Simulation summary

Calculations on tetragonal CaCuGe₂Pt (100) in I-4m2 (4.2 Å thin film) with r²SCAN+SOC (remark: doubtful: it includes the strain energy of another functional's geometry) yield a surface energy σ of 0.92 J m-2.

With HSE03+SOC, we obtain for tetragonal BiYZr (100) in I4/mmm (4.3 Å thin film) (remark: doubtful: it includes the strain energy of another functional's geometry) a surface energy σ of 1.27 J m-2.

Calculations on tetragonal BrClCuO₂Sr₂ (100) in I4mm (7.9 Å thin film) with r2SCAN yield a surface energy σ of 0.85 J m-2.

With PET-OMAD-S (machine-learned potential), we obtain for the (010) surface of NaAuSe2 in P21/c (16.7 Å film) a surface energy σ of 0.66 J m-2.

Calculations on orthorhombic Pd₅Te (100) in Cmmm (8.1 Å thin film) with TM (remark: doubtful: it includes the strain energy of another functional's geometry) yield a surface energy σ of 1.59 J m-2.

Calculations on tetragonal MoPt₄W (110) in P4/mmm (3.9 Å thin film) with HISS+SOC (remark: doubtful: it includes the strain energy of another functional's geometry) yield a surface energy σ of 2.70 J m-2.

With HISS, we obtain for orthorhombic Ni₇Pt₃ (110) in Pmm2 (4.2 Å thin film) (remark: doubtful: it includes the strain energy of another functional's geometry) a surface energy σ of 1.36 J m-2.

Calculations on cubic GeTa (001) in P2₁3 (7.6 Å thin film) with HSE06 (remark: doubtful: it includes the strain energy of another functional's geometry) yield a surface energy σ of 2.12 J m-2.

Calculations on half-Heusler HfPbPt (110) in F-43m (11.3 Å thin film) with PET-MAD-S 1.6 (machine-learned potential) yield a surface energy σ of 1.56 J m-2.

Calculations on monoclinic Co₅Cr (100) in C2/m (3.7 Å thin film) with PBEsol+SOC (remark: doubtful) yield a surface energy σ of 3.09 J m-2.

With r2SCAN, we obtain for tetragonal Ga₄Nb₂Ti (101) in I4/mmm (8.4 Å thin film) a surface energy σ of 1.64 J m-2.

With r2SCAN, we obtain for orthorhombic Mg₃SSe₂ (100) in Immm (3.8 Å thin film) a surface energy σ of 0.62 J m-2.

Calculations on tetragonal AsClNbO₅Rb (100) in P4/nmm (13.4 Å thin film) with HSE06 yield a surface energy σ of 0.41 J m-2.

Calculations on monoclinic Se₃Sn (100) in P2₁/m (5.6 Å thin film) with PBEsol yield a surface energy σ of 0.14 J m-2.

With N12, we obtain for monoclinic Al₃Ca₂Ir₂ (001) in C2/m (12.8 Å thin film) (remark: doubtful: it includes the strain energy of another functional's geometry) a surface energy σ of 1.52 J m-2.

With r2SCAN, we obtain for L21 AlNi₂V (110) (4.1 Å thin film) a surface energy σ of 2.04 J m-2.

Calculations on the (010) surface of Y2Ni3B6 in Cmmm (8.6 Å film) with r2SCAN yield a surface energy σ of 2.90 J m-2.

With r2SCAN, we obtain for tetragonal Al₄Ni₃Rh (110) in P4/mmm (8.2 Å thin film) a surface energy σ of 1.80 J m-2.

Calculations on hexagonal GeLaRh (11-20) in P6₃/mmc (8.5 Å thin film) with MACE-MPA-0 (machine-learned potential) yield a surface energy σ of 1.03 J m-2.

With HSE06, we obtain for orthorhombic BeSe₂Zn (010) in Pmc2₁ (13.2 Å thin film) a surface energy σ of 0.41 J m-2.

Calculations on the (11-20) surface of Cr2InCl6 in P-31m (6.2 Å film) with r2SCAN yield a surface energy σ of 0.15 J m-2.

Calculations on tetragonal CaNi₄Sb₂ (101) in I4/mcm (13.5 Å thin film) with r²SCAN-L (remark: doubtful: it includes the strain energy of another functional's geometry) yield a surface energy σ of 1.11 J m-2.

Calculations on tetragonal RuZr₄ (101) in I4/m (12.1 Å thin film) with rev-vdW-DF2 (remark: doubtful: it includes the strain energy of another functional's geometry) yield a surface energy σ of 2.11 J m-2.

Calculations on tetragonal Al₃V₅ (100) in I4/mmm (3.7 Å thin film) with r²SCAN+D3(BJ)-ATM yield a surface energy σ of 2.39 J m-2.

With PBEsol, we obtain for the (10-10) surface of BaIrGa2 in P63/mmc (7.4 Å film) a surface energy σ of 1.04 J m-2.

With LDA, we obtain for scheelite-type BaO₄W (001) in I4₁/a (12.5 Å thin film) (remark: doubtful: it includes the strain energy of another functional's geometry) a surface energy σ of 0.52 J m-2.

With LDA, we obtain for hexagonal Pt₃U (0001) in P6₃/mmc (9.9 Å thin film) a surface energy σ of 1.62 J m-2.

With PET-OMat-S (machine-learned potential), we obtain for tetragonal Co₇Mn₃ (101) in P4/mmm (4.8 Å thin film) (remark: not the ground state) a surface energy σ of 2.62 J m-2.

Calculations on tetragonal Ni₅Sc₄Zr (101) in P4/mmm (12.2 Å thin film) with HSE06 (remark: doubtful: it includes the strain energy of another functional's geometry) yield a surface energy σ of 1.80 J m-2.

With r2SCAN, we obtain for rhombohedral In₅S₂SeTe₂ (11-20) in R-3m (6.2 Å thin film) a surface energy σ of 0.26 J m-2.

Calculations on the (001) surface of Sc4ZrN4 in I4/m (8.9 Å film) with HSE06 (remark: doubtful: it includes the strain energy of another functional's geometry) yield a surface energy σ of 1.32 J m-2.

Calculations on tetragonal Al₄Ir₅W (101) in P4/mmm (11.4 Å thin film) with optB88-vdW (remark: doubtful: it includes the strain energy of another functional's geometry) yield a surface energy σ of 2.80 J m-2.